DFT results

Formula; Space group; Case; Theory; Remark; Result
MgZn5Se2Te4; P3m1, No. 156; neutral Mg on the Se site (site 2 of 2), supercell of 36 atoms; WC; -; "total spin magnetic moment of the cell 0.000 μ_B; highest spin moment of any atom 0.000 μ_B"
NaCu2H2Se2O10; C2/m, No. 12; neutral O-site vacancy (site 2 of 4), supercell of 34 atoms; MS-B86bl; -; "total spin magnetic moment of the cell 1.999 μ_B; highest spin moment of any atom 0.447 μ_B"
Mg6CrNiO8; P4/mmm, No. 123; neutral O-site vacancy (next to 2 Cr and 4 Mg), supercell of 32 atoms; HSE12; -; "total spin magnetic moment of the cell 11.33 μ_B; highest spin moment of any atom 3.266 μ_B"
ZnInF5; C2/c, No. 15; O replacing F (site 1 of 3), on 1 of 20 sublattice sites; GAM; -; "total spin magnetic moment of the cell 0.999 μ_B; highest spin moment of any atom 0.784 μ_B"
Al3N2P; Cm; neutral N vacancy (site 1 of 4), 36-atom cell; r2SCAN; doubtful; "total spin magnetic moment of the cell 0.333 μ_B; highest spin moment of any atom 0.020 μ_B"
hexagonal HoH3O3; -; neutral Ho-site vacancy, supercell of 28 atoms; PBEsol; -; "total spin magnetic moment of the cell 15 μ_B; highest spin moment of any atom 4.133 μ_B"
LiGaI4; I-4, No. 82; Pb replacing Ga, on 1 of 5 sublattice sites; PBEsol; -; "total spin magnetic moment of the cell 1 μ_B; highest spin moment of any atom 0.134 μ_B"
1T-PtS2; P-3m1, No. 164; Fe replacing Pt, x_Fe = 11.1%; LDA; doubtful: the moment doesn't fit the electron count, so bands are partly filled on this k-mesh; "total spin magnetic moment of the cell 1.44 μ_B; highest spin moment of any atom 1.116 μ_B"
Li3Ba2NbN4; C2/c, No. 15; neutral Nb-site vacancy, supercell of 60 atoms; r2SCAN+D3(BJ); doubtful: a label or description may not fit the structure that was computed; "total spin magnetic moment of the cell 5 μ_B; highest spin moment of any atom 0.933 μ_B"
BaSrNCl; R3m, No. 160; neutral Ba-site vacancy, supercell of 28 atoms; r2SCAN; -; "total spin magnetic moment of the cell 2 μ_B; highest spin moment of any atom 0.595 μ_B"
K2BaMnV2O8; P-3m1; neutral V vacancy, 28-atom cell; r2SCAN; -; total spin magnetic moment of the cell 5 μ_B
CaV2O6; C2/m, No. 12; Cr replacing vanadium, x_Cr = 16.7%; TASK; -; "total spin magnetic moment of the cell 1 μ_B; highest spin moment of any atom 1.151 μ_B"